DFT results

## post-reaction complex for the gas-phase ligand metathesis Al(C₂H₅)F₂ + Zn(C₂H₅)₂ → Al(C₂H₅)₂F + Zn(C₂H₅)F, singlet
PBE0-D3(BJ)//ωB97X-D3(BJ) results
remark: not checked against measurements
enthalpy at 298 K relative to the separated reactants: -93.6 kJ/mol

## post-reaction complex for the gas-phase ligand metathesis Al(CH₃)₂Cl + BBr₃ → Al(CH₃)BrCl + BBr₂CH₃, singlet
PW6B95-D3(BJ)//ωB97X-D3(BJ) results
remark: not checked against measurements
enthalpy at 298 K relative to the separated reactants: -151.8 kJ/mol